Simulation summary

[SevenNet-0 (machine-learned potential)] LiZnPO4 (lithium zinc phosphate) (Pnma) (remark: without LO-TO splitting): highest zone-center phonon = 1075 cm⁻¹
[DFT (r2SCAN)] Al3PAsSb (P3m1) (remark: without LO-TO splitting): highest zone-center phonon = 432 cm⁻¹